{"formula": "Ag-Cu-Ga compound AgCu₂Ga", "sg": "P4/mmm, No. 123", "xc": "MACE-MPA-0 (machine-learned potential)", "B0 [GPa]": 111}